First-principles data

At the DFT-HSE06 level, monoclinic NiAl$_{2}$P$_{2}$S$_{8}$ (No. 12) shows a calculated lowest direct bandgap of 2.31 eV.

At the DFT-HSE06 level, monoclinic SnPbRbCs (No. 15) shows a calculated lowest direct bandgap of 1.19 eV.

At the r²SCAN+DMFT at 600 K with a fixed double counting, paramagnetic level, tetragonal Pd$_{3}$Ni$_{2}$ (No. 139) (double counting: fixed, bands: r2scan, kelvin: 600) shows a DMFT spectral gap in the paramagnetic state of 0.0 eV and a largest DMFT instantaneous on-site magnetic moment (z component) of 1.06 μ_B.

At the r²SCAN+rVV10 level, monoclinic GaNiSbS$_{4}$ (No. 6) shows a largest site-resolved magnetic moment of 1.41 μ_B, a saturation magnetization of 0.00 T and a min(E$_{non}$-FM) − E$_{FM}$ of -22 meV per magnetic atom.